Relaxed structures from a DFT study of an N vacancy near the interface of SiO2 on the polar faces of GaN

They can include metastable forms and reference structures, such as a clean host or a free molecule. Learned potentials proposed many of the starting structures, and made any amorphous part.

A periodic cell (Ga158H12N149O146Si66, charge +2, net moment 1 μB), relaxed in HSE06:
531
Lattice="11.0371 11.4701 0 -11.9201 11.4701 0 0.483 -0.349 25.1699" pbc="T T T"
N -9.172 8.86 0.445
N 2.291 8.861 0.428
N -3.02 7.215 0.511
N -3.452 18.676 0.505
N -6.886 11.124 0.614
N 4.596 11.145 0.601
N -2.1 4.196 0.705
N 3.212 5.737 0.714
N 0.115 6.492 0.716
N -6.067 8.021 0.694
N 5.411 8.018 0.715
N -2.537 15.664 0.711
N -5.665 16.347 0.747
N 5.805 16.363 0.748
N 2.783 17.216 0.72
N -0.318 17.96 0.724
N -0.774 9.574 0.831
N 7.725 10.377 0.85
N -1.209 21.044 0.834
N -1.166 1.201 0.911
N 1.005 3.479 0.854
N -3.76 10.361 0.856
N -10.029 11.942 0.855
N 1.446 11.941 0.851
N -1.609 12.67 0.911
N -4.723 13.402 0.908
N 6.754 13.411 0.904
N 0.569 14.949 0.855
N -7.812 14.2 0.973
N 3.667 14.208 0.969
Ga 4.047 9.387 1.137
Ga -7.404 9.357 1.219
Ga -3.468 5.446 1.261
Ga 4.988 6.171 1.319
Ga 1.871 7.073 1.251
Ga -1.231 7.746 1.25
Ga -4.282 8.555 1.324
Ga 7.237 8.567 1.259
Ga -10.443 10.099 1.314
Ga 1.017 10.105 1.31
Ga 3.27 12.377 1.345
Ga -3.902 16.908 1.258
Ga 1.445 18.545 1.263
Ga -1.652 19.214 1.252
Ga -2.501 2.446 1.434
Ga 2.756 3.996 1.433
Ga -0.361 4.751 1.357
Ga -5.164 11.588 1.388
Ga 6.317 11.604 1.379
Ga -8.201 12.358 1.355
Ga -2.943 13.911 1.438
Ga 2.321 15.482 1.435
Ga -0.794 16.22 1.362
Ga 4.556 17.685 1.371
Ga 0.564 1.712 1.496
Ga -2.029 10.901 1.493
Ga 9.464 10.905 1.491
Ga 0.118 13.186 1.496
Ga -6.042 14.653 1.525
Ga 5.436 14.673 1.525
N 1.897 7.057 3.247
N -1.23 7.784 3.244
N -7.39 9.327 3.223
N 4.065 9.351 3.192
N -1.676 19.255 3.248
N -0.335 4.734 3.319
N -3.423 5.505 3.255
N -6.496 6.265 3.313
N 4.977 6.255 3.305
N -4.292 8.544 3.279
N 7.201 8.552 3.262
N -10.46 10.079 3.281
N 1.019 10.079 3.28
N -5.172 11.6 3.349
N 6.307 11.599 3.347
N -8.245 12.37 3.337
N 3.233 12.37 3.334
N -0.778 16.203 3.323
N -3.867 16.978 3.259
N 1.453 18.527 3.25
N 0.581 1.686 3.419
N 2.764 3.99 3.372
N -2.064 10.855 3.418
N 9.414 10.852 3.42
N 0.138 13.156 3.42
N -2.972 13.919 3.393
N 8.507 13.917 3.389
N -6.056 14.675 3.444
N 5.423 14.67 3.44
N 2.321 15.458 3.37
Ga 5.401 8.07 3.531
Ga 3.196 5.778 3.936
Ga 0.108 6.53 3.898
Ga -2.978 7.269 3.933
Ga -6.068 8.058 3.921
Ga -9.131 8.824 3.929
Ga 2.328 8.822 3.914
Ga -0.746 9.548 3.94
Ga 4.542 11.106 3.945
Ga 2.773 17.251 3.945
Ga -0.318 17.999 3.897
Ga -3.408 18.731 3.925
Ga -1.175 21.02 3.942
Ga -1.192 1.184 4.016
Ga 0.99 3.482 3.99
Ga -2.11 4.252 3.958
Ga -5.166 5.01 3.977
Ga -3.847 10.321 3.967
Ga 7.636 10.338 3.956
Ga -6.938 11.085 3.959
Ga -10.011 11.854 3.963
Ga 1.463 11.858 3.959
Ga -1.634 12.647 4.021
Ga -4.73 13.374 4.005
Ga 6.747 13.388 4.006
Ga -7.841 14.154 3.999
Ga 3.638 14.166 3.996
Ga 0.556 14.952 3.994
Ga -2.543 15.715 3.961
Ga -5.598 16.469 3.97
N 0.99 3.468 5.923
N -2.111 4.249 5.91
N 3.229 5.778 5.891
N 0.13 6.527 5.874
N -2.974 7.28 5.897
N -6.056 8.053 5.893
N -9.132 8.831 5.892
N 2.36 8.82 5.884
N -0.731 9.556 5.895
N -3.845 10.325 5.923
N 7.621 10.321 5.921
N -6.936 11.094 5.923
N 4.554 11.078 5.916
N 1.455 11.849 5.917
N -10.03 11.855 5.917
N -4.745 13.389 5.942
N 6.728 13.383 5.944
N 3.636 14.165 5.948
N 0.553 14.934 5.926
N -2.557 15.724 5.914
N -5.617 16.491 5.925
N 5.861 16.475 5.924
N 2.784 17.235 5.892
N -0.318 17.992 5.873
N -3.431 18.747 5.897
N -1.178 21.029 5.899
N -1.634 12.636 5.968
N 9.839 12.64 5.965
N -7.846 14.171 5.952
Ga -0.34 4.736 6.53
Ga 1.888 7.038 6.518
Ga -1.216 7.792 6.537
Ga -2.07 10.822 6.543
Ga 9.439 10.839 6.548
Ga -2.979 13.922 6.537
Ga 8.494 13.932 6.537
Ga -0.772 16.201 6.531
Ga 1.468 18.511 6.504
Ga -1.619 19.261 6.541
Ga 0.593 1.674 6.565
Ga 2.73 3.971 6.562
Ga -3.43 5.514 6.59
Ga -4.295 8.548 6.567
Ga -7.368 9.312 6.571
Ga 3.993 9.421 6.649
Ga 0.989 10.096 6.582
Ga -5.167 11.595 6.566
Ga 6.314 11.614 6.583
Ga -8.272 12.359 6.556
Ga 3.194 12.388 6.56
Ga 0.149 13.148 6.566
Ga -6.062 14.658 6.559
Ga 5.415 14.696 6.555
Ga 2.305 15.472 6.556
Ga -3.86 16.972 6.61
Ga 4.54 17.746 6.569
Ga 0.578 21.554 6.576
Ga 4.932 6.091 6.667
Ga 7.371 8.601 6.665
N 1.926 7.045 8.437
N 1.482 18.515 8.429
N 0.605 1.668 8.518
N 2.716 4.012 8.495
N -0.34 4.714 8.471
N -1.218 7.798 8.487
N -4.284 8.556 8.529
N -7.355 9.315 8.543
N -2.044 10.808 8.489
N 9.429 10.807 8.492
N -5.159 11.608 8.519
N 6.32 11.606 8.528
N -8.28 12.372 8.504
N 3.203 12.365 8.504
N 0.167 13.135 8.519
N -3.001 13.923 8.461
N 8.477 13.922 8.461
N -6.079 14.703 8.499
N 5.4 14.698 8.499
N 2.273 15.478 8.493
N -0.783 16.183 8.471
N 4.544 17.742 8.53
N -1.666 19.267 8.488
N 0.568 21.561 8.549
N -3.449 5.509 8.551
N 4.984 6.269 8.559
N 7.197 8.556 8.558
N 4.126 9.312 8.556
N 1.018 10.088 8.55
N -3.893 16.979 8.562
Ga 0.144 6.517 9.005
Ga -1.652 12.639 9.011
Ga 9.827 12.647 9.016
Ga -0.281 17.985 9.004
Ga -2.112 4.222 9.128
Ga -6.935 11.13 9.124
Ga -4.755 13.411 9.132
Ga 6.721 13.428 9.135
Ga -7.874 14.192 9.068
Ga 3.607 14.203 9.064
Ga -2.543 15.682 9.134
Ga 1.891 20.264 9.141
Ga 0.966 3.456 9.192
Ga 3.184 5.764 9.206
Ga -2.973 7.283 9.197
Ga -6.021 8.025 9.203
Ga 5.457 8.026 9.23
Ga 2.31 8.787 9.17
Ga -0.739 9.541 9.212
Ga -3.807 10.338 9.163
Ga 7.679 10.367 9.197
Ga 4.549 11.153 9.154
Ga -10.015 11.864 9.231
Ga 1.463 11.868 9.239
Ga 0.533 14.927 9.189
Ga 5.819 16.457 9.24
Ga 2.771 17.242 9.175
Ga -3.392 18.735 9.23
Ga -1.171 21.011 9.218
Ga -5.642 16.435 9.273
N 0.222 6.521 10.866
N -1.689 12.653 10.883
N 9.79 12.651 10.887
N -7.935 14.229 10.946
N 3.544 14.227 10.942
N -0.225 17.989 10.864
N -2.125 4.205 11.062
N 3.222 5.765 11.113
N 2.375 8.8 11.101
N -3.738 10.368 11.105
N 7.741 10.37 11.126
N -6.947 11.15 11.102
N 4.532 11.15 11.116
N -4.799 13.427 11.073
N 6.68 13.427 11.076
N -2.567 15.676 11.065
N 2.781 17.235 11.096
N 1.931 20.271 11.085
N 0.892 3.429 11.206
N -2.972 7.27 11.169
N -5.997 8.052 11.217
N 5.48 8.054 11.222
N -0.689 9.485 11.245
N 0.45 14.897 11.205
N 5.771 16.426 11.248
N -3.414 18.74 11.185
N -1.132 20.953 11.249
N -9.992 11.877 11.28
N 1.489 11.878 11.283
N -5.706 16.423 11.262
Ga -7.352 9.34 11.471
Ga 4.124 9.345 11.501
Ga -0.382 4.844 11.607
Ga -0.818 16.313 11.607
Ga 0.431 1.569 11.705
Ga -1.137 7.592 11.673
Ga -1.944 10.909 11.672
Ga 9.544 10.91 11.687
Ga -5.121 11.627 11.693
Ga 6.358 11.639 11.714
Ga -8.173 12.515 11.737
Ga -0.014 13.041 11.708
Ga -2.999 13.882 11.658
Ga 8.48 13.887 11.659
Ga -6.205 14.579 11.737
Ga 5.273 14.593 11.724
Ga -1.568 19.061 11.687
Ga 2.71 3.989 11.795
Ga -3.464 5.451 11.768
Ga 1.884 6.998 11.797
Ga 3.303 12.527 11.752
Ga 2.27 15.47 11.785
Ga -3.899 16.914 11.784
Ga 1.451 18.47 11.779
Ga -4.212 8.621 11.88
Ga 7.271 8.621 11.897
Ga 1.087 10.04 11.931
Ga 0.657 21.503 11.922
Ga 4.909 6.263 11.973
Ga 4.468 17.74 11.958
O -0.862 6.05 13.048
O -1.305 17.521 13.05
O -0.95 11.815 13.166
O 10.522 11.811 13.173
O -7.046 13.525 13.203
O 4.432 13.519 13.2
H 2.723 3.927 13.322
H 1.662 6.938 13.308
H 2.283 15.392 13.313
H 1.217 18.41 13.289
O -5.27 11.318 13.431
O 6.19 11.293 13.441
O -2.968 13.466 13.416
O 8.495 13.452 13.415
O -3.294 5.302 13.552
O -3.735 16.773 13.566
O 7.393 8.941 13.682
O -4.079 8.952 13.666
O -9.995 9.773 13.661
O 1.487 9.769 13.664
O 4.788 6.39 13.786
O 4.341 17.858 13.777
Si -1.879 5.578 14.244
Si -2.087 12.406 14.241
Si 9.382 12.402 14.246
Si -2.316 17.049 14.252
Si -4.401 10.369 14.39
Si 7.071 10.359 14.406
O -2.968 11.123 14.713
O 8.502 11.119 14.719
Si -6.969 13.894 14.814
Si 4.509 13.892 14.811
O -1.33 4.246 14.945
O 3.146 8.064 14.918
O -5.868 15.101 14.881
O 5.611 15.098 14.876
O 2.697 19.532 14.918
Si -9.094 9.489 14.953
Si 2.384 9.487 14.959
O -7.92 10.619 14.966
O 3.554 10.62 14.973
O -1.768 15.72 14.955
Si 3.923 6.664 15.127
Si 3.48 18.134 15.118
O 2.815 5.473 15.306
O -1.862 6.819 15.278
O -8.42 14.379 15.326
O 3.059 14.376 15.325
O 2.373 16.941 15.302
O -2.303 18.293 15.282
O -0.899 1.683 15.455
O -1.334 13.152 15.455
O 0.976 3.497 15.682
O 6.11 10.248 15.715
O -5.361 10.254 15.7
O -6.503 12.663 15.732
O 4.978 12.661 15.731
O 0.538 14.965 15.682
Si -0.59 3.205 15.931
Si 2.485 4.018 15.93
Si -1.027 14.673 15.934
Si 2.046 15.488 15.927
O -4.109 5.827 16.029
Si -6.734 11.074 15.978
Si 4.74 11.075 15.985
O -4.551 17.3 16.035
Si -5.146 15.775 16.172
Si 6.331 15.774 16.168
O 1.522 9.565 16.305
O 1.084 21.049 16.302
Si -2.964 6.93 16.444
Si -3.405 18.403 16.447
O -6.699 6.767 16.528
O 4.78 6.767 16.536
O -3.294 8.506 16.667
O 8.186 8.508 16.671
O -4.019 14.758 16.707
O 7.456 14.756 16.704
O -0.987 9.853 16.856
O -1.426 21.326 16.856
O -6.3 15.903 17.305
O 5.177 15.903 17.3
O -1.137 3.347 17.463
O 2.619 4.117 17.511
Si -2.461 9.635 17.496
Si 0.482 9.58 17.512
Si 9.022 9.637 17.498
O -7.226 10.8 17.49
O 4.243 10.806 17.496
O -1.576 14.813 17.466
O 2.179 15.587 17.508
Si 0.046 21.056 17.509
O -3.37 10.958 17.686
O 8.111 10.959 17.687
Si 4.825 17.395 17.85
Si 5.267 5.922 17.856
O -2.368 6.451 17.866
O -2.808 17.922 17.869
Si -2.664 3.195 18.045
Si -3.102 14.662 18.047
O 0.526 8.154 18.301
O 0.092 19.628 18.294
O -10.588 10.786 18.535
O 0.892 10.783 18.533
O -4.88 6.416 18.68
O 6.599 6.415 18.686
O -3.345 13.277 18.821
O 8.132 13.28 18.819
Si 2.745 4.857 18.92
O 4.061 5.81 18.917
Si 2.304 16.331 18.916
O 3.618 17.283 18.912
O -2.097 9.191 19.015
O 9.386 9.194 19.018
Si -7.033 11.279 19.023
Si 4.444 11.282 19.029
Si -3.907 11.776 18.993
Si 7.572 11.779 18.993
O -3.127 4.349 19.092
Si -3.35 5.956 19.059
O -3.565 15.818 19.095
Si -3.79 17.423 19.06
O 1.458 5.79 19.214
O -5.494 11.732 19.158
O 5.985 11.729 19.157
O 1.015 17.263 19.208
O -7.923 12.611 19.285
O 3.558 12.614 19.297
Si 0.986 7.288 19.593
Si 0.551 18.764 19.587
O 2.909 3.641 19.949
O 2.463 15.115 19.947
O -7.446 10.033 20.003
O 4.034 10.032 20.005
Si -10.725 11.321 20.063
Si 0.75 11.323 20.059
O 2.262 8.036 20.243
O 1.825 19.506 20.242
O 1.649 1.389 20.283
O -3.321 11.078 20.34
O 8.159 11.082 20.34
O 1.202 12.861 20.277
Si -8.792 13.555 20.281
Si 2.679 13.561 20.283
Si -2.045 10.097 20.362
Si 9.435 10.103 20.363
O -2.883 6.609 20.452
O -0.778 11.086 20.501
O 10.703 11.088 20.508
O -3.325 18.081 20.452
O -0.252 7.13 20.649
O -0.693 18.613 20.64
Si -8.605 9.364 20.931
Si 2.869 9.366 20.927
O -9.788 10.456 21.048
O 1.689 10.46 21.046
Si -1.716 7.358 21.287
Si -2.156 18.835 21.277
O -2.01 8.941 21.476
O -2.462 20.415 21.479
O -7.964 13.657 21.666
O 3.496 13.666 21.674
O -6.567 11.513 22.344
O 4.914 11.532 22.329
O -8.233 8.925 22.461
O 3.24 8.927 22.461
O -1.826 6.755 22.817
Si -7.091 12.948 22.8
Si 4.379 12.961 22.801
O -2.263 18.23 22.807
O -5.748 8.963 23.423
O 4.936 4.492 23.511
O 1.118 7.651 23.517
O 5.716 8.977 23.463
O 4.491 15.968 23.5
O 0.691 19.122 23.529
O -1.696 2.231 23.632
O -3.112 4.416 23.644
O -0.416 4.592 23.551
O 2.331 5.054 23.556
O -5.88 13.716 23.57
O -2.142 13.712 23.63
O 5.585 13.721 23.584
O -0.857 16.076 23.557
O 1.896 16.512 23.571
O -4.504 6.567 23.663
O 6.973 6.572 23.663
O -3.548 15.91 23.658
O 1.128 1.188 23.752
O 4.281 6.918 23.821
O -3.163 8.64 23.841
Si 2.279 8.709 23.761
O 9.923 10.648 23.844
Ga -5.873 10.702 23.78
O -1.57 10.655 23.849
Ga 5.616 10.732 23.761
O -4.131 11.229 23.832
O 7.363 11.228 23.811
O 0.676 12.665 23.752
O 3.832 18.394 23.817
Si 1.864 20.171 23.777
Ga 0.761 5.901 23.915
Si -2.95 7.055 23.936
O 8.312 8.631 23.864
O -9.815 10.201 23.884
O 1.641 10.206 23.877
Ga -5.307 15.463 23.947
Ga 0.337 17.372 23.925
Si -3.385 18.511 23.926
Si -1.686 3.771 24.049
O -8.215 12.512 23.957
O 3.259 12.5 23.954
Ga 6.164 15.484 23.958
Ga -0.616 0.895 24.097
Si 3.778 5.388 24.08
Si -5.74 7.562 24.093
Si 5.74 7.561 24.094
Ga -1.07 12.368 24.099
Si -2.121 15.249 24.054
Si 3.343 16.863 24.091
Si 8.457 10.173 24.244
Si -3.035 10.17 24.256
Si -9.596 11.75 24.263
Si 1.87 11.754 24.259
H 1.498 3.07 25.002
H -0.351 9.35 24.986
H 7.209 13.034 25.05
H 1.061 14.546 25.003
H -0.778 20.815 24.988
H -4.268 13.014 25.053
H -7.251 13.863 25.128
H 4.237 13.878 25.124
